{"compound": "YScSe", "space_group": "No. 129", "system": "at the lattice parameters of YScTe", "method": "PET-MAD-S 1.6 (machine-learned potential)", "K0 [GPa]": 46}